Computed values

- Sr2ThAg2S5 (C2/m): rev-vdW-DF2 conduction-band effective mass 0.56 m_0
- CsHgF (P4/nmm, No. 129): PBEsol+D3 (remark: doubtful: the gap is so narrow that the bands may be inverted) conduction-band effective mass 0.16 m_0